r2SCAN+U gives monoclinic ordered K0.5Na0.5PuBr4 in P2/m, No. 10 an avg. Bader vol. (K) of 21.8 Å3, an avg. Bader vol. (Na) of 10.3 Å3, an avg. Bader vol. (Pu) of 22.0 Å3 and an avg. Bader vol. (Br) of 44.0 Å3.

r²SCAN predicts that orthorhombic Sc3Pd in Pnma, No. 62 has a mean net atomic charge of Pd from Bader analysis of -3.01 e.

r2SCAN+rVV10 predicts that In3SbSe6 in P21/m has an incompressibility K of 27.5 GPa.

r2SCAN+rVV10 predicts that orthorhombic CsP7 in Pbcm, No. 57 has a m*h,∥c of 0.44 m0, an effective mass of holes in the b direction of 1.1 m0 and an a-axis hole mass mh,a of 2.6 m0.